Calculated properties

WC run on CaI2 (calcium iodide) (P42/mnm) finished: volume = 41.3 Å³/atom
DFT-PBEsol run on intermetallic AlNbPt2 (P4/mmm) finished: density of states within about 0.2 eV of the Fermi level = 0.653 states/eV per atom, mean Fermi velocity = 4.146 10⁵ m/s
DFT-r2SCAN run on LiAg4Cl5 (lithium silver chloride) (I4/m) finished: electron effective mass = 0.32 m_e
DFT-r2SCAN run on PbThRbCsS4 (P2/m) finished: calculated smallest direct gap = 2.473 eV
DFT-r2SCAN run on Mg2PH (R-3m) finished: formation energy = -0.55 eV/atom
rVV10 run on PbAtI (Cm) finished: shear modulus (Hill average) = 7.11 GPa, Young's modulus (Hill average) = 18.72 GPa, highest zone-centre vibration of the computed cell = 114.3 cm⁻¹, energy of mixing from PbAt2 and PbI2 in the P63mc structure = 0.543 meV/atom, Poisson's ratio (Hill average) = 0.316, hole mass (harmonic mean over directions) = 0.500 m_e
DFT-PBEsol run on intermetallic Ta3Ni (P4/mmm) finished: density of states within about 0.2 eV of the Fermi level = 1.004 states/eV per atom, mean Fermi velocity = 3.756 10⁵ m/s, shear modulus (Hill average) = 56.68 GPa, Young's modulus (Hill average) = 156.2 GPa, elastic constant C11 = 272.3 GPa, elastic constant C12 = 219.5 GPa
DSH run on Zn5S3Te2 (C2) finished: calculated band gap = 2.88 eV
DFT-r2SCAN run on ordered Ta1.5Nb0.5W (P4/mmm) finished: lowest optical phonon at the zone centre (negative if imaginary) = 62.35 cm⁻¹
PET-OMat-S (machine-learned potential) run on GeSi3C3Sn (Cm) finished: shear modulus (Hill average) = 98.57 GPa, Young's modulus (Hill average) = 239.9 GPa, Poisson's ratio (Hill average) = 0.217, Vickers hardness (empirical estimate) = 14.88 GPa, longitudinal speed of sound in a polycrystal = 7.702 km/s, transverse speed of sound in a polycrystal = 4.631 km/s
SevenNet-0 (machine-learned potential) run on Hf5GeN8 (R-3m) finished: shear modulus (Hill average) = 74.85 GPa, Young's modulus (Hill average) = 200.3 GPa, highest zone-centre vibration of the computed cell = 745.9 cm⁻¹, energy of mixing from Ge3N4 and Hf3N4 in the Fd-3m structure = 61.03 meV/atom, Poisson's ratio (Hill average) = 0.338, longitudinal speed of sound in a polycrystal = 5.540 km/s
DFT-PBEsol run on CaAgRhH6 (F-43m) finished: formation energy = -0.37 eV/atom